Compound  Space group  System  Functional  Remark  Surface formation energy [J m-2]
Lu2UO6  Immm  (110) surface  r2SCAN  -  0.83
Zr2V3Ru  P63/mmc  (11-23) surface  r2SCAN  -  2.49
Sr3Al2O6  R32  (01-12) surface  r2SCAN  -  1.20
ScMn2Pt9  P4/mmm  (112) surface  r2SCAN  -  1.95
Mg2ZnTe3  Cc  (010) surface  r2SCAN  -  0.34
Ag2SnSe3  Cc  (110) surface  r²SCAN+rVV10  may be polar  0.47
garnet Li3Nd3Te2O12  -  (211) surface  r2SCAN  -  1.44
Sr6SnO8  Fm-3m  (111) surface  r2SCAN  -  1.26